Simulation summary

crystal; space group; method; volume [Å³/atom]
Ce3Pd20Si6; No. 225; r²SCAN; 16.1